crystal, system, functional, widest H–Al–S angle [degrees]
gaseous AlH3(SMe2)⁺, "doublet, cation of: (dimethyl sulfide)trihydridoaluminium", ωB97X-D3(BJ), 115